We ran DFT-PBEsol on the band of the free N-H stretch of hydrogen-bonded NH2 bonded to Hf and Si (one mode per cell) at the reacting site after the step N-H* + HfBr4 → N-HfBr3* + HBr on β-Si3N4(0001) with 6.0 NH2 and 6.0 NH per nm² (1.5 nm² cell) (remark: not checked against measurements; the product may have lower forms; rough, from few k-points) and found that its infrared band strength per cell, summed over the two in-plane axes is 48 km/mol.
When the gas-phase abstraction Ti(CH3CH(CH3)O)4 + CH3 → Ti(CH3CH(CH2)O)(CH3CH(CH3)O)3 + CH4 is calculated with r2SCAN-D4//ωB97X-D3(BJ) (remark: the same calculation in ωB97M-V missed its lab check on transition metals' reaction enthalpies), the Δ_rH(298 K) is -11.7 kJ mol⁻¹.
We ran PBE0-D3(BJ)/SMD//B3LYP-D4 on the aqueous reaction CH3COOH + Zr(OH)3(OZr(OH)3) → Zr(OH)3(OC(O)(CH3)) + Zr(OH)4 (undissociated molecules at 1 mol/L in pure water, no explicit solvent) (remark: checked against only a few measurements) and found that its Δ_rG(25 °C) is 10.5 kJ mol⁻¹.
When a surface O atom (bonded to Si, and to In of the adsorbate; 0.4 Å below the adsorbate-free surface's top heavy atom) beside the adsorbed product of the step O-InCl2* + Sb(SiMe3)3 → O-InCl(Sb(SiMe3)2)* + SiMe3Cl (earlier: InCl3 monomer binds at O-H and loses Cl as HCl) on α-cristobalite SiO₂(101) surface with 4.9 single silanol groups per nm² (surface coverage 0.61 nm⁻²) is calculated with r2SCAN ΔSCF on r2SCAN+rVV10 geometries (remark: its lab check passed, but had no case like this; the product may have lower forms; less sure, as electrons probably drifted into a level that the hole pulls down), the BE(O 1s) relative to E_vac of the surface prior to adsorption (single-line experimental calibration) is 536.04 eV, the O 1s relative binding energy (substrate line set to zero) is -1.93 eV and the O 1s XPS shift due to final-state effects, measured from the substrate's own peak is -0.88 eV.
We ran transition-state theory on RPBE with rev-vdW-DF2's prefactor on a single Y adatom on bare β-Mo2N(001) (remark: the same calculation in r2SCAN+rVV10 missed its lab check on barriers) and found that its hopping rate per path in the easiest direction at 25 °C is 66 s⁻¹, its hopping rate per path in the easiest direction at 100 °C is 7800 s⁻¹, its hopping rate per path in the easiest direction at 250 °C is 1.8e+06 s⁻¹ and its hopping rate per path in the easiest direction at 400 °C is 3.7e+07 s⁻¹.
We ran DFT (r2SCAN) on a Ga atom (bonded to 4 O; to 5 O without the defect; 3.75 Å from the defect) at an O vacancy (charge 0; the missing O was bonded to 2 Ga and 1 Zn; nearest metals Ga at 1.5 Å, Ga at 1.6 Å, Zn at 2.7 Å, Ga at 3.0 Å and Ga at 3.5 Å) in amorphous phase of In-Ga-Zn-O with 1:4:1 cation stoichiometry (remark: not checked against measurements; a learned potential made the glass; with the core hole its sign may differ) and found that its initial-state Ga 1s core-level shift (CLS) from the mean Ga binding energy in the defect-free film is 0.11 eV and its initial-state gallium 1s core-electron binding energy minus that of the same atom without the defect is -0.14 eV.
When a surface Co atom (bonded to 9 Co, and to Ge of the adsorbate; level with the adsorbate-free surface's top heavy atom) beside the adsorbed product of the step GeH4 → GeH3* + H* on bare Co(0001) (coverage 1.19 per nm²) is calculated with r2SCAN on r2SCAN+rVV10 geometries (remark: the product may have lower forms), the ground-state q_Bader(Co) is 0.02 e, the net Bader charge of the core-ionized cobalt atom, core-hole charge included is -0.08 e, the local spin magnetic moment on Co in the ground state is 1.85 μB and the local spin magnetic moment on Co in the core-hole state is 0.50 μB.
We ran r2SCAN-D4/SMD//B3LYP-D4 on the aqueous cleavage of the Si-O bond of Si(CH3)(OH)2-OSiH3 (a cluster model of a low-k organosilicate) by water (6 further explicit waters, in pure water, associative path) (remark: this method missed its lab check; in ωB97M-V/SMD it lies below a neighboring minimum, so is no barrier from that side) and found that its free energy of TS1 with respect to the isolated reactants at 25 °C (Si–O formation with 2 H transfers) is 74.9 kJ mol⁻¹.
When the reaction Mo(acac)2* → Mo(acac)* + acac* on Mo(111) (acac: acetylacetonate) is calculated with harmonic transition-state theory on RPBE//rev-vdW-DF2 (remark: an earlier saddle may be higher), the log10 of the forward rate constant in s⁻¹ at 200 °C is 9.1, the log10 of the forward rate constant in s⁻¹ at 300 °C is 9.8, the log10 of the forward rate constant in s⁻¹ at 400 °C is 10.2 and the log10 of the reverse rate constant in s⁻¹ at 300 °C, per site at unit coverages is 8.1.
We ran transition-state theory on r2SCAN+rVV10 on a single Bi adatom on Ru(0001), with a full layer of H in fcc hollows (remark: this method missed its lab check on barriers; the prefactor is assumed, and may be tenfold off) and found that its hopping rate per path in the easiest direction at 25 °C is 8.1e-05 s⁻¹, its hopping rate per path in the easiest direction at 100 °C is 0.25 s⁻¹, its hopping rate per path in the easiest direction at 250 °C is 2600 s⁻¹ and its hopping rate per path in the easiest direction at 400 °C is 470000 s⁻¹.
When gaseous VBr (name: vanadium monobromide) is calculated with binary-encounter-Bethe (BEB) theory on Hartree-Fock orbitals with an ωB97M-V threshold (remark: not checked against measurements; its ionization threshold is unsure), the maximum total EI cross section is 10.0 Å².
We ran r2SCAN+rVV10 on the etch step *NbF4 + *F → NbF5(g) (the Nb is an adatom, and takes F from the terrace) on Nb(110) whose terrace holds 0.8 F atoms per nm² (1.23 nm² surface cell) (remark: not checked against measurements; a higher saddle may lie on the way) and found that its activation energy barrier is 0.72 eV.
When the reaction N-H* + AlMe3 → N-AlMe2* + CH4 (first ligand exchange) on aminated monoclinic HfO2(001), with 3.8 bridging NH2 and 3.8 bridging OH per nm² (1.06 nm² supercell) is calculated with HSE06-D3(BJ)//r2SCAN+rVV10, the calculated E_gap (thin slab, incl. surface states, before reaction) is 5.33 eV, the pre-reaction HOMO level of the slab relative to E_vac is -6.71 eV, the pre-reaction slab LUMO (vs. vacuum) is -1.38 eV, the calculated thin-slab band gap with surface states for the activated complex is 4.39 eV, the calculated electronic gap of the thin slab model with its surface states following the reaction and release of any volatile product is 4.63 eV and the post-reaction HOMO level of the slab relative to E_vac (any gaseous by-product removed) is -6.62 eV.
When a Ga atom (in ClGa; bonded to Cl, and to 3 Rh of the surface) of reacted GaCl3 (split into ClGa (on Rh) and 2 × Cl (on Rh)) on bare Rh(111) (coverage 1.01 per nm²) is calculated with r2SCAN+rVV10 (remark: other products may be lower), the bond distance R(Ga–Cl) is 2.12 Å, the d_min(Ga_ads–Rh_surf) is 2.41 Å, the longest adsorbate–surface Ga–Rh bond is 2.58 Å and the vertical position with respect to the top non-H surface atom prior to adsorption is 1.9 Å.
When C on Si's site next to N on C's site in 3C-SiC in F-43m (3C polytype, charge 0, spin 1/2, about C3v symmetry, nucleus: Si with 4 C at 1.87 to 1.94 Å, 3.05 Å from the atom with the most spin, mean of 6 alike) is calculated with hybrid DFT (HSE06), the spin-up minus spin-down electron count in the atom's Voronoi cell is 0.019 electrons, the s-orbital spin population in the atom's PAW sphere is 0.001 electrons, the PAW-sphere p spin population of the atom is 0.005 electrons and the d-orbital spin population in the atom's PAW sphere is 0.002 electrons.
We ran PBEsol on HSE06 geometries on a defect pair of Hf replacing Al and an Al-site vacancy in alpha-alumina (0 charge state, S = 1, near-C1 symmetry) and found that its net spin magnetization summed over all Al sites is -0.01 electrons, its net spin magnetization summed over all Hf sites is 0.00 electrons and its net spin magnetization summed over all O sites is 2.01 electrons.
We ran DFT (r2SCAN) on Sc diffusion via vacancies in titanium (Ti) in #194 (substituting for Ti, as a complex with a vacant Ti site) (remark: this method missed its lab check on differences between solutes; a structure wasn't relaxed in its final electronic state) and found that its E_a for diffusion, equilibrium c_v is 2.72 eV and its extrinsic diffusion activation energy (fixed vacancy concentration) is 0.38 eV.
We ran LAK on r2SCAN geometries on an O atom (bonded to 1 In and 2 Ga; to 1 In, 2 Ga and 1 Zn without the defect; 2.12 Å from the defect) at an O vacancy holding one H (charge +1; as H on metal; the missing O was bonded to 1 In and 2 Ga; nearest metals Ga at 1.8 Å, Ga at 2.2 Å, In at 3.3 Å, In at 3.4 Å and Ga at 3.5 Å) in amorphous phase of In-Ga-Zn-O with 1:2:1 cation stoichiometry (remark: such values missed their lab check; a learned potential made the glass) and found that its C_Q (e²qQ/h) of ¹⁷O is -3.77 MHz.
When an O atom (neighbours In at 2.10 Å (which has 4 O), In at 2.11 Å (6 O), In at 2.12 Å (5 O), Zn at 2.49 Å (5 O); 3.54 Å from the defect) at an O vacancy holding one H (charge 0; as H on metal; the missing O was bonded to 2 In and 1 Ga; nearest metals In at 2.1 Å, Ga at 2.2 Å, In at 2.4 Å, Zn at 3.8 Å and In at 3.9 Å) in amorphous phase of In-Ga-Zn-O with 10:1:1 cation stoichiometry is calculated with DFT (r2SCAN) (remark: not checked against measurements; a learned potential made the glass; it may ionize in a larger cell; this form is never the stable one in HSE06), the contact hyperfine parameter for O-17 is -46.3 MHz, the principal ¹⁷O hyperfine coupling constant of smallest magnitude is -34.1 MHz, the oxygen-17 principal hyperfine parameter A of intermediate magnitude is -34.4 MHz and the ¹⁷O HFC tensor principal value of greatest magnitude is -70.5 MHz.
When CH₃C(CH₂)CH₃(a) → CH₃C(CH₂)CH₂(a) + H(a) on RuAl(110)-Al/Ru is calculated with harmonic transition-state theory on optB88-vdW//rev-vdW-DF2 (remark: the same calculation in rev-vdW-DF2 missed its lab check on barriers), the log10 of the forward rate constant in s⁻¹ at 200 °C is 9.7, the log10 of the forward rate constant in s⁻¹ at 300 °C is 10.3, the log10 of the forward rate constant in s⁻¹ at 400 °C is 10.7, the log10 of the reverse rate constant in s⁻¹ at 300 °C, per site at unit coverages is 6.1 and the log10 of the reaction probability per gas-surface collision at 300 °C is 0.0.
When SiGe (F-43m) with V on 3.12% of the Ge sites (7.3×10²⁰ cm⁻³) (ordered alloy, periodic array of neutral dopants, at the undoped r2SCAN lattice, no spin-orbit coupling) is calculated with HSE06 on r2SCAN geometries (remark: not checked against measurements), the free-hole-to-acceptor ratio p/N_A is 1 and the calculated host bandgap before doping is 1.091 eV.
When a Ga atom (with a share of the trapped electrons; neighbours O at 1.88, 1.89 and 1.92 Å; nearest metal Ga at 2.60 Å; 1.68 Å from the defect) at an O vacancy with one H 3.7 Å away (charge -1; as H on metal; the missing O was bonded to 1 In, 1 Ga and 2 Zn; the metals nearest to the vacant site are Ga at 1.2 Å, Ga at 1.7 Å, Ga at 2.8 Å, Zn at 3.0 Å and In at 3.3 Å) in non-crystalline InGaZnO₄ formed by cooling at 3 kelvin per picosecond is calculated with DFT (r2SCAN) (remark: not checked against measurements; a learned potential made the glass; it may ionize in a larger cell; metals trap two of the electrons, and in HSE06 such forms are almost never as stable as charge +1; without the cell's charged background, about 0.2 eV higher per unit of positive charge; with the core hole its sign may differ), the initial-state Ga 1s core-level shift (CLS) from the mean Ga binding energy in the defect-free film is -0.37 eV and the initial-state gallium 1s core-electron binding energy minus that of the same atom without the defect is -0.21 eV.
We ran DFT (r2SCAN) on a Zn atom (neighbours O at 1.92, 1.95 and 2.06 Å; H at 1.59 Å; nearest metal Zn at 2.82 Å; 1.59 Å from the defect) at interstitial H (charge -1; as H on metal; nearest metals Zn at 1.6 Å, Zn at 1.7 Å, Ga at 2.5 Å, Zn at 2.9 Å and Zn at 2.9 Å) in amorphous Ga-Zn mixed oxide with a molar Ga-to-Zn ratio of 1:2 (remark: such values missed their lab check; a learned potential made the glass; usually not the lowest form at this charge; includes a lasting rearrangement of the glass) and found that its ⁶⁷Zn C_Q is -21.0 MHz and its asymmetry parameter η of the electric field gradient tensor is 0.48.
When the reaction O-Ti(NMe2)3* + H2O → O-Ti(NMe2)2(OH)* + HNMe2 (co-reactant's ligand exchange; following O-H* + Ti(NMe2)4 → O-Ti(NMe2)3* + HNMe2; the grafted Ti is bonded to two O of the surface) on hydroxylated monoclinic ZrO2(-111), with 4.5 bridging OH per nm² (1.33 nm² cell) is calculated with rev-vdW-DF2//r2SCAN+rVV10 (remark: r2SCAN+rVV10 missed its lab check on barriers; a higher saddle may lie on the way; a lower path may exist; the barrier may be largely the molecule's release from another site), the barrier height ΔE‡ referenced to the adsorbed reactant state is 1.36 eV, the ΔE_TS (vs. separated reactants) is 0.29 eV and the E(TS) − E(adsorbed products) is 0.64 eV.